DFT results

crystal & symmetry & case & theory & remark & result \\
\hline
tetragonal Fe6AlGe & P4/mmm, #123 & substitutional zinc impurity at the germanium site, substituted fraction x = 1/4 & PBEsol+DMFT & - & maximum long-time d-shell magnetic moment in the paramagnetic phase 1.740 Bohr magnetons; max. instantaneous d moment 2.295 Bohr magnetons \\
tetragonal LaCoGe & P4/nmm, #129 & neutral germanium monovacancy, supercell size: 24 atoms & PBEsol+DMFT & - & maximum long-time d-shell magnetic moment in the paramagnetic phase 0.346 Bohr magnetons; max. instantaneous d moment 1.470 Bohr magnetons \\
orthorhombic CoAg2Cu & Pmm2, #25 & substitutional manganese impurity at the copper site, Mn doping level: 25% & PBEsol+DMFT & - & maximum long-time d-shell magnetic moment in the paramagnetic phase 3.858 Bohr magnetons; max. instantaneous d moment 3.944 Bohr magnetons \\
(11-20) trigonal RbCrSe2 surface & P-3m1, #164 & 7.6 Å thick layer & PBEsol+DMFT & - & maximum long-time d-shell magnetic moment in the paramagnetic phase 3.255 Bohr magnetons; max. instantaneous d moment 3.469 Bohr magnetons \\
(110) cubic IrCo2Ga surface & F-43m, #216 & 4.1 Å thick layer & PBEsol+DMFT & - & maximum long-time d-shell magnetic moment in the paramagnetic phase 1.744 Bohr magnetons; max. instantaneous d moment 1.953 Bohr magnetons; quasi-particle mass in units of the bare band mass 6.127 \\
YMn2Al5 & I4/mmm & neutral Al vacancy (13-fold site), 32-atom cell & PBEsol+DMFT & - & maximum long-time d-shell magnetic moment in the paramagnetic phase 3.143 Bohr magnetons; max. instantaneous d moment 3.374 Bohr magnetons \\
tetragonal MoSn2 & I4/mcm, #140 & neutral molybdenum monovacancy, supercell size: 24 atoms & PBEsol+DMFT & - & maximum long-time d-shell magnetic moment in the paramagnetic phase 0.249 Bohr magnetons; max. instantaneous d moment 1.800 Bohr magnetons \\
Zr4VC2N3 & Imm2 & neutral Zr vacancy (site 4 of 4), 30-atom cell & PBEsol+DMFT & - & maximum long-time d-shell magnetic moment in the paramagnetic phase 0.370 Bohr magnetons; max. instantaneous d moment 1.811 Bohr magnetons \\
delafossite silver aluminate & R-3m, #166 & substitutional ruthenium impurity at the aluminum site, substituted fraction x = 1/7 & PBEsol+DMFT & - & maximum long-time d-shell magnetic moment in the paramagnetic phase 0.933 Bohr magnetons; max. instantaneous d moment 1.364 Bohr magnetons \\
tetragonal Y2MnSe4 & I41/amd, #141 & - & PBEsol+DMFT & - & maximum long-time d-shell magnetic moment in the paramagnetic phase 4.828 Bohr magnetons; max. instantaneous d moment 4.846 Bohr magnetons \\
monoclinic Mn3Zn2Ga2 & C2/m, #12 & - & PBEsol+DMFT & - & maximum long-time d-shell magnetic moment in the paramagnetic phase 2.720 Bohr magnetons; max. instantaneous d moment 3.075 Bohr magnetons \\
Ir2Ni3 & R-3m & (10-11) surface, 4.5 Å film & PBEsol+DMFT & - & maximum long-time d-shell magnetic moment in the paramagnetic phase 0.593 Bohr magnetons; max. instantaneous d moment 1.073 Bohr magnetons; quasi-particle mass in units of the bare band mass 1.833 \\
α-NiMoO4 & C2/m & Mn substituting for Ni (site 1 of 2), 1 in 4 & PBEsol+DMFT & - & maximum long-time d-shell magnetic moment in the paramagnetic phase 4.721 Bohr magnetons; max. instantaneous d moment 4.750 Bohr magnetons \\
triclinic Mn2FePtNi4 & P-1, #2 & - & PBEsol+DMFT & - & maximum long-time d-shell magnetic moment in the paramagnetic phase 3.238 Bohr magnetons; max. instantaneous d moment 3.476 Bohr magnetons \\
CoPt2Cu & I4/mmm & (100) surface, 7.6 Å film & PBEsol+DMFT & - & maximum long-time d-shell magnetic moment in the paramagnetic phase 1.900 Bohr magnetons; max. instantaneous d moment 2.021 Bohr magnetons \\
tetragonal MnPd4 & I4/m, #87 & - & PBEsol+DMFT & not the ground state & maximum long-time d-shell magnetic moment in the paramagnetic phase 4.148 Bohr magnetons; max. instantaneous d moment 4.219 Bohr magnetons \\